DFT-r2SCAN gives Al₃PdZr₂ (P6₃/mmc) a number of 4d electrons per zirconium atom in filled states of 3.1, a centroid of the occupied Zr 4d PDOS (E_F = 0) of -1.65 eV, a number of 4d electrons per palladium atom in filled states of 9.2, a centroid of the occupied Pd 4d PDOS (E_F = 0) of -3.82 eV, a number of 3p electrons per aluminum atom in filled states of 2.3 and a centroid of the occupied Al 3p PDOS (E_F = 0) of -3.17 eV.
DFT-r2SCAN gives vlasovite (Na₂O₁₁Si₄Zr) (C2/c) a number of 4d electrons per zirconium atom in filled states of 1.7, an occupied Zr 4d band center relative to the valence band maximum of -3.18 eV, a number of 3p electrons per silicon atom in filled states of 0.9, an occupied Si 3p band center relative to the valence band maximum of -4.53 eV, a number of 2p electrons per oxygen atom in filled states of 5.2 and an occupied O 2p band center relative to the valence band maximum of -2.61 eV.
DFT-r2SCAN predicts that Ca3CuAl4 (Pmmn) has a number of 3d electrons per copper atom in filled states of 9.8, a centroid of the occupied Cu 3d PDOS (E_F = 0) of -3.30 eV, a number of 3p electrons per aluminum atom in filled states of 2.8 and a centroid of the occupied Al 3p PDOS (E_F = 0) of -2.12 eV.
DFT-r2SCAN predicts that CoFe (Fd3̄m) has a number of 3d electrons per iron atom in filled states of 6.8, a centroid of the occupied Fe 3d PDOS (E_F = 0) of -2.89 eV, a number of 3d electrons per cobalt atom in filled states of 7.7 and a centroid of the occupied Co 3d PDOS (E_F = 0) of -3.21 eV.
DFT-r2SCAN predicts that LaNi₂Y₃ (C2/m) has a number of 3d electrons per nickel atom in filled states of 8.9 and a centroid of the occupied Ni 3d PDOS (E_F = 0) of -2.06 eV.
r2SCAN+rVV10 predicts that La₃Te₆Y (Pnnm) has a number of 5p electrons per tellurium atom in filled states of 4.5 and an occupied Te 5p band center relative to the valence band maximum of -2.30 eV.
r2SCAN+rVV10 gives InBi (P63/m) a number of 5s electrons per indium atom in filled states of 1.3, a centroid of the occupied In 5s PDOS (E_F = 0) of -4.77 eV, a number of 5p electrons per indium atom in filled states of 1.7, a number of 6s electrons per bismuth atom in filled states of 1.8, a centroid of the occupied Bi 6s PDOS (E_F = 0) of -10.75 eV and a number of 6p electrons per bismuth atom in filled states of 3.1.
DFT-r2SCAN gives K₄Mg₂PbSn (Amm2) a number of 3p electrons per potassium atom in filled states of 6.0, an occupied K 3p band center relative to the valence band maximum of -15.26 eV, a number of 6s electrons per lead atom in filled states of 1.8, an occupied Pb 6s band center relative to the valence band maximum of -8.04 eV, a number of 6p electrons per lead atom in filled states of 4.0 and an occupied Pb 6p band center relative to the valence band maximum of -0.89 eV.
DFT-r2SCAN gives F₇K₂Th (C2/c) a number of 2p electrons per fluorine atom in filled states of 5.5 and an occupied F 2p band center relative to the valence band maximum of -1.35 eV.
DFT-r2SCAN gives 2H-LiNbS₂ (P6₃/mmc) a number of 4d electrons per niobium atom in filled states of 4.2, an occupied Nb 4d band center relative to the valence band maximum of -3.61 eV, a number of 3p electrons per sulfur atom in filled states of 4.7 and an occupied S 3p band center relative to the valence band maximum of -4.63 eV.
DFT-r2SCAN predicts that CLa₄O₃ (P2/c) has a number of 2p electrons per oxygen atom in filled states of 4.8 and a centroid of the occupied O 2p PDOS (E_F = 0) of -4.89 eV.
DFT-r2SCAN predicts that CdLaPd (P6̄2m) has a number of 5d electrons per lanthanum atom in filled states of 2.3, a centroid of the occupied La 5d PDOS (E_F = 0) of -2.06 eV, a number of 4f electrons per lanthanum atom in filled states of 0.2, a centroid of the occupied La 4f PDOS (E_F = 0) of -1.81 eV, a number of 4d electrons per palladium atom in filled states of 9.4 and a centroid of the occupied Pd 4d PDOS (E_F = 0) of -3.17 eV.
DFT-r2SCAN gives Y3Mg3AgAl2 (P-62m) a number of 4d electrons per yttrium atom in filled states of 2.2, a centroid of the occupied Y 4d PDOS (E_F = 0) of -1.37 eV, a number of 4d electrons per silver atom in filled states of 9.8, a centroid of the occupied Ag 4d PDOS (E_F = 0) of -5.22 eV, a number of 3p electrons per aluminum atom in filled states of 2.9 and a centroid of the occupied Al 3p PDOS (E_F = 0) of -1.47 eV.
DFT-r2SCAN predicts that Be₂O₅Sr₃ (P2₁/c) has a number of 2p electrons per oxygen atom in filled states of 5.2 and an occupied O 2p band center relative to the valence band maximum of -1.30 eV.
r2SCAN+rVV10 predicts that C₁₂H₁₆GaNO₅W (P1̄) has a number of 2p electrons per oxygen atom in filled states of 4.4 and an occupied O 2p band center relative to the valence band maximum of -6.15 eV.
r2SCAN+rVV10 predicts that InAlF6 (C2/m) has a number of 2p electrons per fluorine atom in filled states of 5.6 and an occupied F 2p band center relative to the valence band maximum of -1.58 eV.